Computed values

When V_Zn–S_O in wurtzite zinc monoxide (spin-1/2 center with charge -1, near-Cs symmetry) is calculated with HSE06 (remark: this charge is never the stable one), the net spin on all the O atoms is 0.37 electrons, the net spin on all the S atoms is 0.56 electrons and the net spin on all the Zn atoms is 0.07 electrons. When V_Si–V_O in zircon (ZrSiO4) (spin-1/2 center with charge -1 and roughly C1 symmetry) is calculated with HSE06 (remark: this charge is never the stable one), the net spin on all the O atoms is 1.00 electrons, the net spin on all the Si atoms is 0.01 electrons and the net spin on all the Zr atoms is -0.01 electrons. We ran r2SCAN on HSE06 geometries on Ta on Zr's site next to Y on Zr's site in monoclinic ZrO2 in P21/c (charge +1, spin 1/2, about C1 symmetry) and found that its net spin on all the O atoms is 1.05 electrons, its net spin on all the Ta atoms is 0.00 electrons, its net spin on all the Y atoms is -0.01 electrons and its net spin on all the Zr atoms is -0.05 electrons.